[HSE06 on r2SCAN geometries] amorphous InGaZnO4 cooled from the melt at 270 K/ps, O atom (bonded to 3 In and 1 Ga; 3.07 Å from the defect) at interstitial H (charge +1; as a hydroxyl; nearest metals Zn at 2.4 Å, In at 2.6 Å, Ga at 2.6 Å, In at 2.8 Å and In at 2.9 Å) (remark: such values missed their lab check; a learned potential made the glass): quadrupole coupling C_Q of ¹⁷O = 3.15 MHz